Simulation summary

[GGA-PBEsol] PdCaO₃ (Cmcm, No. 63): bulk elastic modulus = 156 GPa
[PET-OMat-S (machine-learned potential)] RuCo3NiAg3 (P1): bulk elastic modulus = 139 GPa
[GGA-PBEsol] ScGe₂ (P2₁/m, No. 11): bulk elastic modulus = 90 GPa
[r²SCAN] MoVSi₄ (Cmme, No. 67): bulk elastic modulus = 202 GPa
[SevenNet-l3i5 (machine-learned potential)] Au₃CuNi₁₀Ir₂ (Pmmm, No. 47): bulk elastic modulus = 198 GPa
[PET-OMat-S (machine-learned potential)] Mg2Pd3Zn (P4/mmm): bulk elastic modulus = 106 GPa
[GGA-PBEsol] HgCd₅Te₆ (C2, No. 5): bulk elastic modulus = 41 GPa
[r²SCAN] MgZnPt6 (Fm-3m): bulk elastic modulus = 221 GPa
[GGA-PBEsol] Ga₂V₈C₃N₃ (P3̄m1, No. 164): bulk elastic modulus = 239 GPa
[EAM (force field)] AgAuZr₂ (I4/mmm, No. 139): bulk elastic modulus = 125 GPa
[GGA-PBEsol] Cu₂TiGe (P4/mmm, No. 123): bulk elastic modulus = 148 GPa
[GGA-PBEsol] Zn₆CuPtBa₂ (R3̄m, No. 166): bulk elastic modulus = 64 GPa
[HSE] BiAu₂AgCa₄ (R3̄m, No. 166): bulk elastic modulus = 37 GPa
[GGA-PBEsol] Pt₂Mo₂NbSi₆ (Cm, No. 8): bulk elastic modulus = 199 GPa
[HSE] LaCu6Si2 (P4/mmm): bulk elastic modulus = 111 GPa
[MACE-MPA-0 (machine-learned potential)] Zr₃Ba₂O₈ (C2/m, No. 12): bulk elastic modulus = 95 GPa